| compound | symmetry | case | method | remark | result |
|---|---|---|---|---|---|
| amorphous InGaZnO4 | - | Zn atom (neighbours O at 1.91, 1.95, 1.98 and 2.02 Å; H at 1.76 Å; nearest metal Zn at 2.89 Å; 1.76 Å from the defect) at interstitial H (charge 0; as H on metal; nearest metals Zn at 1.8 Å, Zn at 2.4 Å, Ga at 2.4 Å, In at 2.5 Å and In at 2.9 Å) | HSE06 on r²SCAN geometries | a learned potential made the glass; this form is never the stable one in HSE06 | local s spin magnetization inside the PAW sphere -0.012 electrons; p-orbital spin population in the atom's PAW sphere -0.004 electrons; d contribution to the atomic spin moment inside the PAW sphere 0.070 electrons |
| the Ru adatom on hcp Ru(11-21) | - | in a larger cell of 140 sites, ideal cut | RPBE | not checked against measurements; this ideal face wouldn't be stable in equilibrium | formation energy, with the bulk as the reference state 0.11 eV |
| hydroxylated (0001) surface of α-quartz SiO₂ (geminal silanols, 9.7 OH/nm²) | - | ordered monolayer of the aminosilane C16H37NSi (O-H* + R-SiMe2(NMe2) → O-SiMe2R* + HNMe2, R = dodecyl), 3.25 molecules per nm², 2 per cell | r²SCAN+rVV10 on rev-vdW-DF2 geometries | this kind of calculation missed its lab check; such changes were mostly too negative | coating-induced vacuum level shift without band bending -1.35 eV |
| monoclinic HfO₂ | P2₁/c | nearest-neighbor Mg(Hf)–N(O) pair, in its lowest form at each charge | DFT-HSE06 | the supercell may bias an open shell's anisotropy; its two charges lie on unlike sites or axes; not checked against measurements | ε(+1/0) − E_VBM at ΔV/V = -1.5% (hydrostatic) 2.208 eV; ε(+1/0) − E_VBM at ΔV/V = +1.5% (hydrostatic) 2.293 eV; Fermi level above EV at which the stable charge state changes between +1 and 0, with +2% biaxial strain in the (001) plane 2.494 eV; Fermi level above EV at which the stable charge state changes between +1 and 0, at -1% strain under uniaxial stress along [100] 2.201 eV; Fermi level above EV at which the stable charge state changes between +1 and 0, at +1% strain under uniaxial stress along [100] 2.285 eV |
| adsorbed NH₃ on unpassivated Si(100) with a p(2×2) buckled-dimer reconstruction | - | coverage 0.85 per nm², intact | CCSD(T)-corrected RPA+rSE//r²SCAN+rVV10 | this method missed its lab check | electronic adsorption energy ΔE_ads, exothermic negative -1.63 eV |